Computed values

| crystal | method | remark | energy barrier for the surface reaction from the adsorbed initial state [eV] |
|---|---|---|---|
| CH3_ad → CH2_ad + H_ad on Al-terminated γ-TiAl (110) | optB88-vdW//rev-vdW-DF2 | the same calculation in rev-vdW-DF2 missed its lab check | 0.97 |